We ran r²SCAN on phosphorus-site selenium in Ca$_{2}$Ni$_{4}$PAs$_{3}$ (space group P$\bar{4}$m2) (1 in 4) and found that its lattice constant a is 4.109 Å, its lattice parameter c is 9.429 Å, its average bond length at the dopant site (4 nearest neighbors) is 2.429 Å and its change in cell volume per atom is 1.164 %.

We ran TM on a neutral tantalum vacancy (site 1 of 2) in Zr$_{3}$Ta$_{2}$AlC$_{2}$ (space group P3m1) (32-atom cell, from the pure elements) (remark: doubtful: it includes the strain energy of another functional's geometry) and found that its formation energy E$_{f}$ is 3.9 eV.